When ZrLi2F6 (C2/c) is calculated with HSE, the calculated E_gap is 7.95 eV. When OsCoTi2 (Fm-3m) is calculated with r²SCAN, the volume is 14.1 Å3/atom.